First-principles data

[r2SCAN+D3(BJ)-ATM+SOC] Rh3P3I5F (space group P31m): ΔE_f = -0.66 eV/atom
[SevenNet-0 (machine-learned potential)] TiNbSi2As2 (space group P4mm): min. optical phonon freq. at Γ (imag. as negative) = 75.11 cm-1
[PBEsol] Hg7Se6Te (space group R3m), at 0.5 GPa: min. optical phonon freq. at Γ (imag. as negative) = 13.01 cm-1
[r2SCAN] NaLiAgP (space group F-43m): calculated minimum vertical band gap = 0.403 eV
[rVV10] CoC2N2S2 (space group C2/m) (remark: doubtful; without LO-TO splitting): highest-frequency Γ mode without LO–TO splitting = 2112 cm-1
[r2SCAN] HfScB4 (space group P6/mmm), 2 + 2 superlattice: e-ph resistivity at room temperature (I ∥ ab) = 10.01 uOhm cm, ρ_ph(300 K) along c = 17.64 uOhm cm, average distance an electron travels between collisions at room temperature = 16.30 nm
[PET-OMat-S (machine-learned potential)] Cu2InAlSe4 (space group I-42m): min. optical phonon freq. at Γ (imag. as negative) = 54.04 cm-1
[optB88-vdW] TiSi (space group P4/mmm): near-Fermi-level density of states (DOS, window half-width ≈ 0.2 eV) = 0.528 states/eV per atom, mean magnitude of the group velocity on the Fermi surface = 4.793 10⁵ m/s
[PBEsol+D3(BJ)] Sr2La2Ag2SeS5 (space group Cm): harmonic mean of the directional hole effective masses = 0.506 m_e
[r2SCAN+rVV10] Mn2CoAl (space group F-43m), +4.5% shear strain between [110] and [001]: strain energy E_s = 9.911 meV atom⁻¹, shear component of the stress tensor = 5.484 GPa
[r2SCAN+rVV10] Au5SiP (space group P4/mmm): atomic volume = 17.5 Å³ per atom
[PET-OMAD-S (machine-learned potential)] MoAuZn (space group P4mm) (remark: without LO-TO splitting): highest-frequency Γ mode without LO–TO splitting = 225 cm-1
[PET-MAD-S 1.6 (machine-learned potential)] ScTlGeI6 (space group P312): isotropic shear modulus μ (Hill approximation) = 5.07 GPa, isotropic Young's modulus in the Voigt–Reuss–Hill (VRH) scheme = 13.24 GPa, c11 = 24.99 GPa, c12 = 11.61 GPa, c13 = 8.78 GPa, c33 = 9.72 GPa
[r2SCAN+SOC] Zr2Ni2Sn (space group Cmmm): near-Fermi-level density of states (DOS, window half-width ≈ 0.2 eV) = 0.577 states/eV per atom
[r2SCAN+rVV10] CaN2Cl2 (space group C2/m), +2.4% biaxial strain in the (001) plane: calculated minimum vertical band gap = 6.128 eV
[PBEsol+DMFT] antiperovskite Mn3PtN (space group Pm-3m) (remark: not the ground state): maximum PM-phase persistent d-shell moment = 3.559 Bohr magnetons, largest instantaneous d-shell magnetic moment = 3.732 Bohr magnetons